DFT results

Task: estimate the r²SCAN ΔSCF result for an O atom (neighbours Ga at 1.89 Å (which has 4 O), Zn at 1.99 Å (4 O), Zn at 2.02 Å (4 O), Ga at 2.08 Å (5 O)) in a-InGaZnO4 (cooling rate 270 K/ps) (melt-quench model no. 8, without defects) (remark: not checked against measurements; a learned potential made the glass).
Answer: O 1s chemical shift in binding energy, referenced to the average of all O sites in the defect-free film 0.44 eV

Task: estimate the HSE06 ΔSCF on r²SCAN geometries result for Ge at the Si position paired with a K interstitial in alpha-quartz O2Si (charge +1, atom: O with 1 Si at 1.63 Å, 1 Ge at 1.75 Å and 1 K at 2.86 Å, 1.8 Å from the defect) (remark: such values missed their lab check).
Answer: ΔE_B(O 1s) relative to the perfect crystal 0.79 eV